Calculated properties

According to rev-vdW-DF2, the band of the rock of CH3 bonded to Si (mixed with the antisymmetric Si-C stretch of CH3 bonded to Si; the 3rd highest in wavenumber of 3 such; 2 modes per cell) at the reacting site before the step O-SiMe3* + Al2Me6 → O-Al2Me5* + SiMe4 (earlier: SiMe3(NMe2) binds at O-H and loses NMe2 as HNMe2) on α-Al2O3(0001) (hydroxylated, bridging OH: 15.3 nm⁻²) (supercell cross-section 1.4 nm²) (remark: such values missed their lab check in r2SCAN+rVV10) has a harmonic freq. (intensity-weighted avg.) of 647 cm^-1.

According to r2SCAN+rVV10, the band of the bend of OH bonded to Si (mixed with the Si-O stretch of OH bonded to Si; motion of the slab's own bonds; the 3rd highest in wavenumber of 4 such; one mode per cell) at the reacting site after the step O-Ru(C5H5)* + HCOOH → O-Ru(O2CH)* + CpH (earlier: RuCp2 binds at O-H and loses Cp as CpH) on α-cristobalite SiO2(101) with 4.9 single silanols per nm² (1.6 nm² cell) (remark: such values missed their lab check in r2SCAN+rVV10; the product may have lower forms) has a harmonic wavenumber of 926 cm^-1.

According to PBEsol, the band of the umbrella of CH3 bonded to Si (3 modes per cell) at the reacting site after the step N-H* + SiMe3(NMe2) → N-SiMe3* + HNMe2 on NH2/NH-terminated amorphous Si3N4 (4.3 NH2/nm², 4.3 NH/nm²) (supercell cross-section 1.2 nm²) (remark: such values missed their lab check in r2SCAN+rVV10; one small patch, and a learned potential made the glass; the product may have lower forms) has a harmonic freq. (intensity-weighted avg.) of 1201 cm^-1.

At the rev-vdW-DF2 level, the band of the twist of SiH2 bonded to C and Ge (mixed with the rock of CH3 bonded to Si; one mode per cell) at the reacting site after the step SiH3CH3(g) → SiH2CH3* + H* (at two bonded surface atoms (bare Ge and bare Ge)) on otherwise H-covered Si(110) (1.3 nm² cell) (remark: the product may have lower forms) shows a harmonic wavenumber of 587 cm^-1.

At the HSE06 at r2SCAN's lattice level, a H–Ge defect pair (H_i–Ge_Al) in AlN (charge 0, Cs symmetry, local vibrational mode: the 3rd highest of 3) shows a harmonic wavenumber of 1369 cm^-1.

According to rev-vdW-DF2, the band of the antisymmetric In-C stretch of CH3 bonded to In (one mode per cell) at the reacting site after the step O-H* + InMe3 → O-InMe2* + CH4 on hydroxylated monoclinic HfO2(-111) with terminal and bridging OH densities of 2.3 and 2.3 nm⁻² respectively (supercell cross-section 1.3 nm²) (remark: such values missed their lab check in r2SCAN+rVV10; the product may have lower forms) has a harmonic wavenumber of 504 cm^-1.

According to PBEsol at r2SCAN's lattice, a Si–Si defect pair (SiGa–SiGa) in GaP (charge 0, Cs symmetry, local vibrational mode: the 3rd highest of 6) (remark: the structure may be metastable in r2SCAN) has an ω_harm (64-site cell, 1 k-point) of 460 cm^-1.

At the r2SCAN+rVV10 level, the band of the bend of OH bonded to three La (the higher in wavenumber of 2 such; 6 modes per cell) at the reacting site after the step O-H* + MoO2Cl2 → O-MoO2Cl* + HCl on hydroxylated hexagonal La2O3(0001) with 10.0 × 10¹⁴ OH per cm² (supercell cross-section 1.2 nm²) (remark: such values missed their lab check in r2SCAN+rVV10; one of several forms of this termination; the product may have lower forms) shows a harmonic freq. (intensity-weighted avg.) of 585 cm^-1 and a harmonic wavenumber after deuteration (H → D) of 434 cm^-1.

According to PBEsol, the band of the bend of SiH bonded to three Mo (the higher in wavenumber of 2 such; one mode per cell) at the reacting site after the step SiH4 → SiH3* + H* on clean Mo(110) (supercell cross-section 1.1 nm²) (remark: such values missed their lab check in r2SCAN+rVV10; the product may have lower forms) has a harmonic wavenumber of 616 cm^-1.

According to HSE06 at r2SCAN's lattice, a Li–Fe defect pair (LiGa–FeGa) in GaN (charge -2, Cs symmetry, local vibrational mode: the 3rd highest of 9, mainly a stretch of N-Li, in a phonon gap) (remark: its lab check passed, but had no case like this) has a harmonic wavenumber of 503 cm^-1.

According to PBEsol, the band of the W-O stretch of O bonded to Ga and W (mixed with the Ga-O stretch of O bonded to Ga and W; one mode per cell) at the reacting site after the step O-WF5* + H2O → O-WF4(OH)* + HF (earlier: WF6 binds at O-H and loses F as HF) on amorphous InGaZnO4 with 6.9 OH/nm² (supercell cross-section 1.2 nm²) (remark: such values missed their lab check in r2SCAN+rVV10; one small patch, and a learned potential made the glass; the product may have lower forms) has a harmonic wavenumber of 838 cm^-1.

At the r2SCAN+rVV10 level, the band of the wag of CH2 bonded to O and Ru (one mode per cell) at the reacting site after the step OMe* → H2C=O* + H* (earlier: OMe is adsorbed alone) on clean Ru(0001) (supercell cross-section 1.0 nm²) (remark: such values missed their lab check in r2SCAN+rVV10; the product may have lower forms) shows a harmonic wavenumber of 1131 cm^-1.

According to PBEsol, the band of the torsion of CH3 bonded to N (mixed with the skeletal bend at Hf bonded to Ge and three N; Hf-N stretch of N bonded to two C and Hf; 5 modes per cell) at the reacting site after the step Ge-H* + Hf(NMe2)4 → Ge-Hf(NMe2)3* + HNMe2 on H-terminated Ge(111) (one H per surface Ge atom) (supercell cross-section 1.2 nm²) (remark: the product may have lower forms) has a harmonic freq. (intensity-weighted avg.) of 314 cm^-1.